Ni3 O6 Se1 in R3 (+1% (10-10) biaxial strain, out-of-plane dimension fixed) was studied in PBEsol (remark: not the ground state), where its average nearest-neighbour interatomic distance equals 1.920 Å, its minimum first-shell distance around Se equals 1.850 Å and its maximum distance from Se to its first-shell neighbors equals 1.949 Å.
Within PBEsol, orthorhombic SrRuO3 (shear strain of +3% between the [010] and [001] directions) is found to have an average nearest-neighbour interatomic distance of 2.080 Å, a minimum first-shell distance around Ru of 1.982 Å and a maximum distance from Ru to its first-shell neighbors of 1.988 Å.
AuGaOS in P3m1 (on the lattice of AgGaOS) was studied in PBEsol, where its average nearest-neighbour interatomic distance equals 2.154 Å and its average distance from the Au site to its 4 nearest neighbors equals 2.447 Å.
O1 S5 Y4 in Cm (using the La4S5O cell parameters) was studied in PBE, where its average nearest-neighbour interatomic distance equals 2.626 Å and its average distance from the Y site to the atoms in its nearest-neighbour shell equals 2.824 Å.
Within PBE, Gd1 O3 Sc1 in Pnma (-1.5% (001) biaxial strain, out-of-plane dimension fixed) is found to have an average nearest-neighbour interatomic distance of 2.125 Å, a minimum first-shell distance around Sc of 2.086 Å and a maximum distance from Sc to its first-shell neighbors of 2.110 Å.
Ni3 Ru3 Sc1 Zr1 in P-4m2 (uniaxial ε_[110] = +1.6%, ε_⊥ = 0) was studied in PBEsol, where its average nearest-neighbour interatomic distance equals 2.661 Å, its minimum first-shell distance around Zr equals 2.699 Å and its maximum distance from Zr to its first-shell neighbors equals 2.760 Å.
Ru6 Ta5 Ti1 in P2/m (-3% (010) biaxial strain, out-of-plane dimension fixed) was studied in r²SCAN, where its average nearest-neighbour interatomic distance equals 2.573 Å, its minimum first-shell distance around Ru equals 2.505 Å and its maximum distance from Ru to its first-shell neighbors equals 3.033 Å.
A sheet of O4 W1 Zn1 (-1% in-plane biaxial strain) was studied in PBEsol, where its average nearest-neighbour interatomic distance equals 1.847 Å, its vertical height h between the lowest and highest atoms equals 4.489 Å, its minimum first-shell distance around Zn equals 1.932 Å and its maximum distance from Zn to its first-shell neighbors equals 1.973 Å.
Within PBE, Al2 Ni3 Sb2 in Cm (shear strain of +1.2% between the [001] and [010] directions) is found to have an average nearest-neighbour interatomic distance of 2.498 Å, a minimum first-shell distance around Al of 2.458 Å and a maximum distance from Al to its first-shell neighbors of 3.185 Å.
Cd1 S6 Si2 Zn1 in R3 (shear strain of +3.38% between the [11-20] and [1-100] directions) was studied in PBEsol, where its average nearest-neighbour interatomic distance equals 2.273 Å, its minimum first-shell distance around Cd equals 2.532 Å and its maximum distance from Cd to its first-shell neighbors equals 2.541 Å.
Within PBEsol, Co3 Ir4 Ru1 in P2 (shear strain of +6.75% between the [001] and [010] directions) is found to have an average nearest-neighbour interatomic distance of 2.546 Å and a minimum first-shell distance around Ir of 2.537 Å.
A sheet of Cl2 P2 Ti1 Zr1 (+0.5% in-plane biaxial strain) was studied in PBE, where its average nearest-neighbour interatomic distance equals 2.522 Å, its vertical height h between the lowest and highest atoms equals 5.400 Å, its minimum first-shell distance around Ti equals 2.481 Å and its maximum distance from Ti to its first-shell neighbors equals 2.541 Å.